Simulation summary

1. Mg2Zn2S3Te (010) surface (Cm, #8), 6.0 Å film: r2SCAN E_vac − E_VBM 6.04 eV
2. AuCu2I2Br2 (Cmm2, #35): PBEsol cell volume per atom 28.6 A^3/atom
3. BaRhPtIn2 (P4/nmm, #129), V_{Ba}^0 defect, 30-atom cell, from the pure elements: r2SCAN E_f 3.68 eV
4. Ru2CoNi (11-20) surface (P-6m2, #187), 7.8 Å film: OFR2 magnetization M 0.55 μ_B/atom
5. RuTlF6 (R-3, #148), Ti_{Ru} defect, 1 in 4: r2SCAN a-axis lattice constant 5.443 Å, cell parameter along the c axis 15.45 Å, mean dopant-site bond length (CN = 6) 1.876 Å, relative change in mean atomic volume -3.073 %
6. Au3Cu2 (110) surface (I4/mmm, #139), 6.0 Å film: r2SCAN work function 4.99 eV
7. PbTe3 (P4/nmm, #129): PBEsol (remark: without LO-TO splitting) ω_max(Γ) 136 cm^-1
8. LaCoGeN (P4/nmm, #129): r2SCAN a-axis lattice constant 3.857 Å, cell parameter along the c axis 8.530 Å, ρ 7.446 g/cc, ⟨d_NN⟩ 2.147 Å, minimum interatomic distance 1.934 Å
9. NaPb26Se27 (Fm-3m, #225): PBEsol calculated widest DOS gap near the Fermi level E_F 0.280 eV, calculated energy separation between the highest filled and lowest empty states 0.000 eV
10. NbVC (P3m1, #156), Vac_{Nb}^0 defect (site 1 of 3), 36-atom cell, from the pure elements: r2SCAN+SOC E_f 4.53 eV
11. NiAg2CuIr3 (Cm, #8): PBEsol cell volume per atom 13.9 A^3/atom
12. Au3In4Sb2 (P3m1, #156), V_{Sb}^0 defect (10-fold site), 36-atom cell, from the pure elements: PET-OMAD-S (machine-learned potential) E_f 0.20 eV